Computed values

Formula	Space group	Case	Functional	Remark	log10 c_eq (per lattice site) at 400 °C, stoichiometric composition	log10 of the equilibrium defect concentration per lattice site at 400 °C with 0.2 at.% excess Rh	log10 of the equilibrium defect concentration per lattice site at 400 °C with 0.2 at.% excess Si
orthorhombic Rh2Si	Pnma, No. 62	Rh_{Si}	r2SCAN + dilute-defect thermodynamics with r2SCAN vibrations	not checked against measurements	-10.7	-2.7	-26.2